Computed values

r2SCAN+rVV10 + transition-state theory with a kT/h prefactor gives near-interface Si dangling bond (back bonds: 2 Si, 1 O) in SiO$_2$ on Si(001) (1.2 Å into the Si from interface 1, total charge 0, reaction: Si-H + H′2 → Si-H′ + HH′) (remark: one path at one site in one model; the same calculation in HSE06 missed its lab check) a log10 of the zero-point-energy-corrected forward reaction frequency in Hz (s⁻¹) at 125 °C of -13.5, a log10 of the zero-point-energy-corrected forward reaction frequency in Hz (s⁻¹) at 400 °C of -2.5, a log10(k$_{rev}$/s⁻¹) with zero-point energy correction at 125 °C of -4.5 and a log10(k$_{rev}$/s⁻¹) with zero-point energy correction at 400 °C of 2.8. RPBE + transition-state theory with a kT/h prefactor gives a •C≡Si_3 centre near the polar-face 4H-SiC/SiO$_2$ interface (0.8 Å into the 4H-SiC from interface 2, the C face, (000-1), of 4H-SiC against SiO2, total charge 0, reaction: C-H + HCl → C-Cl + H2) (remark: one path at one site in one model; not checked against measurements) a log10 of the zero-point-energy-corrected forward reaction frequency in Hz (s⁻¹) at 125 °C of -65.3, a log10 of the zero-point-energy-corrected forward reaction frequency in Hz (s⁻¹) at 400 °C of -33.1, a log10(k$_{rev}$/s⁻¹) with zero-point energy correction at 125 °C of -34.7 and a log10(k$_{rev}$/s⁻¹) with zero-point energy correction at 400 °C of -15.0.